DFT results

formula, symmetry, system, functional, remark, formation energy [eV]
Sc4Se3Te, "Pmmm, No. 47", "neutral interstitial oxygen (O_i), 32-atom cell, from the pure elements", SevenNet-l3i5 (machine-learned potential), -, -4.10
As3In4P, "R-3m, No. 166", "neutral phosphorus vacancy (VP), 32-atom cell, from the pure elements", r2SCAN meta-GGA, -, 0.28
As2LaO8Sr, "I-4, No. 82", "neutral oxygen vacancy (VO) (site 2 of 2), 24-atom cell, from the pure elements", r2SCAN meta-GGA, -, -1.52
Ge8SSe2Te5, "Pm, No. 6", "neutral selenium-on-tellurium antisite defect (SeTe) (site 5 of 5), 32-atom cell, from the pure elements", WC, doubtful: it includes the strain energy of another functional's geometry, -0.18
Cu6LaSi2, "P4/mmm, No. 123", "neutral copper vacancy (VCu) (8-fold site), 36-atom cell, from the pure elements", DFT (PBEsol), -, 0.87
Al9Cu2Pt4, "P3m1, No. 156", "neutral aluminum vacancy (VAl) (site 8 of 9), 45-atom cell, from the pure elements", HSE06 hybrid DFT, doubtful: it includes the strain energy of another functional's geometry, 2.12
Fe4ScSi2, "P42/mnm, No. 136", "neutral silicon-on-iron antisite defect (SiFe), 28-atom cell, from the pure elements", DFT (PBEsol), doubtful, -0.24
HfPtSi, "P21/m, No. 11", "neutral platinum vacancy (VPt) (next to 6 Hf, 2 Pt and 4 Si), 36-atom cell, from the pure elements", MACE-MPA-0 (machine-learned potential), -, 2.68
As10Te3, "R-3m, No. 166", "neutral arsenic vacancy (VAs) (site 1 of 5), 52-atom cell, As-rich", r2SCAN+D3(BJ), -, 1.29
GeNaP, "R3m, No. 160", "neutral phosphorus vacancy (VP), 48-atom cell, from the pure elements", DFT-LDA, doubtful: it includes the strain energy of another functional's geometry, 2.37
Al3GaPt4Sr2, "P-4m2, No. 115", "neutral platinum vacancy (VPt) (site 2 of 3), 30-atom cell, from the pure elements", DFT (PBEsol), -, 1.82
Mo2S8TiW, "Imm2, No. 44", "neutral titanium-on-molybdenum antisite defect (TiMo), 24-atom cell, from the pure elements", r2SCAN+D3(BJ), -, -0.36
NiPb3Y5, "P63/mcm, No. 193", "neutral yttrium-on-nickel antisite defect (YNi), 36-atom cell, from the pure elements", PET-OMat-S (machine-learned potential), -, 1.63
BPTa2, "P63/mmc, No. 194", "neutral tantalum vacancy (VTa), 32-atom cell, from the pure elements", r2SCAN meta-GGA, -, 5.84
Al2AsGa2Sb3, "Cm, No. 8", "neutral gallium-on-antimony antisite defect (GaSb) (site 6 of 6), 48-atom cell, from the pure elements", r2SCAN meta-GGA, -, 2.08
Cd5S2Se3, "Cm, No. 8", "neutral sulfur vacancy (VS) (site 2 of 2), 30-atom cell, from the pure elements", MACE-MPA-0 (machine-learned potential), -, 2.60
NPtScTi2, "I4/mcm, No. 140", "neutral platinum vacancy (VPt), 30-atom cell, from the pure elements", optB88-vdW, doubtful: it includes the strain energy of another functional's geometry, 4.34
Pd2Zr, "I4/mmm, No. 139", "neutral palladium-on-zirconium antisite defect (PdZr), 27-atom cell, Pd-rich", HSE06 hybrid DFT, doubtful: it includes the strain energy of another functional's geometry, -1.26
AlCaGa3, "I4mm, No. 107", "neutral aluminum vacancy (VAl), 25-atom cell, from the pure elements", DFT-LDA, doubtful: it includes the strain energy of another functional's geometry, 0.76
RuSiZr, "Cc, No. 9", "neutral zirconium vacancy (VZr) (9-fold site), 36-atom cell, from the pure elements", MACE-MPA-0 (machine-learned potential), -, 3.87
Al6SrZn2, "P4/mmm, No. 123", "neutral zinc vacancy (VZn), 36-atom cell, from the pure elements", r2SCAN meta-GGA, -, 0.79
Ga3Al5PAs7, Pm, "neutral Al vacancy (site 2 of 5), 32-atom cell, from the pure elements", DFT-LDA, doubtful: it includes the strain energy of another functional's geometry, 4.54
Ba2IKO6, "R-3, No. 148", "neutral oxygen vacancy (VO), 30-atom cell, from the pure elements", HSE06 hybrid DFT, doubtful: it includes the strain energy of another functional's geometry, 2.66
Ga8P5Sb3, Pm, "neutral P-on-Ga antisite (site 7 of 8), 32-atom cell, from the pure elements", SevenNet-l3i5 (machine-learned potential), -, 0.98
BaCaCuBiO5, P4mm, "neutral Ca-on-Ba antisite, 36-atom cell, from the pure elements", optB88-vdW, doubtful: it includes the strain energy of another functional's geometry, 0.11
In2Ga2As3Sb, Pmm2, "neutral Sb-on-Ga antisite (next to 2 As and 2 Sb), 32-atom cell, from the pure elements", r2SCAN meta-GGA, -, 1.73
scandium(III) sulfide, "R-3, No. 148", "neutral scandium self-interstitial (Sc_i), 30-atom cell, S-rich", r2SCAN meta-GGA, -, 3.62
Au2Ca3Sb4Zn2, "P-3m1, No. 164", "neutral calcium vacancy (VCa) (12-fold site), 44-atom cell, from the pure elements", MACE-MPA-0 (machine-learned potential), -, 2.72
GaIn3N6Sc2, "C2/m, No. 12", "neutral indium vacancy (VIn) (site 2 of 2), 36-atom cell, from the pure elements", vdW-DF2, doubtful: it includes the strain energy of another functional's geometry, 1.81
Cu6PdRh, "P4/mmm, No. 123", "neutral palladium vacancy (VPd), 32-atom cell, from the pure elements", r2SCAN+SOC, doubtful: it includes the strain energy of another functional's geometry, 1.79
BiC3Ti4, "R-3m, No. 166", "neutral bismuth vacancy (VBi), 32-atom cell, from the pure elements", DFT (PBEsol), -, 0.23
YZr2Ga9, P4/mmm, "neutral Zr vacancy, 24-atom cell, from the pure elements", DFT-LDA, doubtful, 2.28